An O atom (bonded to 2 In and 2 Ga; 3.38 Å from the defect) at interstitial H (charge +1; as a hydroxyl; nearest metals Ga at 2.4 Å, Ga at 2.5 Å, Ga at 2.9 Å, Ga at 2.9 Å and In at 3.4 Å) in amorphous In-Ga-Zn-O (In:Ga:Zn = 2:3:1) was studied in DFT (r2SCAN) (remark: such values missed their lab check; a learned potential made the glass), where its oxygen-17 quadrupolar coupling C_Q equals -3.77 MHz and its quadrupolar asymmetry parameter ηQ equals 0.40.